Calculated properties

Calculations on the (10-14) SrTi(BO3)2 surface [#148] (outermost layer O, subsurface O and B, from the bulk band edges) with DFT-r2SCAN yield a CBM depth below vacuum of 3.59 eV.